Crystal, Space group, System, Functional, Work function [eV]
In4HgTe3, P2/c, (111)-oriented surface, r²SCAN+rVV10, 4.30
BaCuAs2, Cmcm, (110) surface, r²SCAN+rVV10, 2.63
Ag3Li, Pm-3m, (221)-oriented surface, r2SCAN, 3.86
Ni7Th2, R-3m, (0001)-oriented surface, r2SCAN, 3.26
W3Ta4, I4/mmm, (105)-oriented surface, r2SCAN, 4.60
Pd2YGe, Pnma, (101)-oriented surface, r2SCAN, 3.18
Cu2PS4, I-4, (100)-oriented surface, r2SCAN, 5.38
Co3Y2Si5, C2/c, (20-1)-oriented surface, r2SCAN, 4.03